Simulation summary

Within DFT-LDA, a substitutional Co impurity at the Ir site (Co_Ir) in Sn2Ir [Fm-3m] (sublattice concentration 1/8) is found to have a density of states within about 0.4 eV of the Fermi level of 0.484 states/eV per atom.